{"compound": "KNaSrCaBr6", "space_group": "R3", "method": "DFT (PBEsol)", "isotropic aggregate V_S [km/s]": 1.459, "θ_D from elastic constants [K]": 150.7}
{"compound": "In3Ga2P2As3", "space_group": "Cm, No. 8", "method": "DFT (PBEsol)", "isotropic aggregate V_S [km/s]": 2.576, "θ_D from elastic constants [K]": 293.1}
{"compound": "Cd3ZnTe2Se2", "space_group": "C2, No. 5", "method": "DFT (r2SCAN)", "isotropic aggregate V_S [km/s]": 1.758, "θ_D from elastic constants [K]": 189.2}
{"compound": "Fe2Co2Ni5Au3", "space_group": "Cm, No. 8", "method": "EAM (force field)", "isotropic aggregate V_S [km/s]": 1.846, "θ_D from elastic constants [K]": 266.4}
{"compound": "Zr3TaW8", "space_group": "P3m1, No. 156", "method": "PET-OMat-S (machine-learned potential)", "isotropic aggregate V_S [km/s]": 2.249, "θ_D from elastic constants [K]": 284.7}
{"compound": "Pb3STeSe", "space_group": "C2/m, No. 12", "method": "MACE-MPA-0 (machine-learned potential)", "isotropic aggregate V_S [km/s]": 1.623, "θ_D from elastic constants [K]": 171.4}
{"compound": "La2Pt2NiPd7", "space_group": "C2/m, No. 12", "method": "DFT (r2SCAN)", "isotropic aggregate V_S [km/s]": 2.171, "θ_D from elastic constants [K]": 277.0}
{"compound": "Cd4ZnHgS6", "space_group": "Cm, No. 8", "method": "Stillinger-Weber (force field)", "isotropic aggregate V_S [km/s]": 2.609, "θ_D from elastic constants [K]": 299.5}
{"compound": "CoPt3Al4", "space_group": "R3", "method": "DFT (r2SCAN)", "isotropic aggregate V_S [km/s]": 2.570, "θ_D from elastic constants [K]": 356.8}
{"compound": "Ba4SbI5", "space_group": "C2/m, No. 12", "method": "DFT (PBEsol)", "isotropic aggregate V_S [km/s]": 1.082, "θ_D from elastic constants [K]": 97.92}
{"compound": "KRbMnF5", "space_group": "Pmmm", "method": "DFT (PBEsol)", "isotropic aggregate V_S [km/s]": 1.558, "θ_D from elastic constants [K]": 199.5}
{"compound": "CuAgMnSiS4", "space_group": "I-4, No. 82", "method": "SevenNet-0 (machine-learned potential)", "isotropic aggregate V_S [km/s]": 2.032, "θ_D from elastic constants [K]": 251.6}
{"compound": "AgTaN2", "space_group": "I-42d, No. 122", "method": "DFT (PBEsol)", "remark": "doubtful", "isotropic aggregate V_S [km/s]": 1.418, "θ_D from elastic constants [K]": 197.1}
{"compound": "MoW2Mn6Si3", "space_group": "C2/m, No. 12", "method": "HSEsol", "isotropic aggregate V_S [km/s]": 4.234, "θ_D from elastic constants [K]": 619.2}
{"compound": "Rb4ZrTiSb4", "space_group": "I222", "method": "DFT (PBEsol)", "isotropic aggregate V_S [km/s]": 1.244, "θ_D from elastic constants [K]": 120.8}
{"compound": "Ti2Pt6Cu3Ag", "space_group": "Cm", "method": "EAM (force field)", "remark": "doubtful: it relaxed to a cell whose proportions differ from the given one's by over 8%", "isotropic aggregate V_S [km/s]": 1.998, "θ_D from elastic constants [K]": 275.9}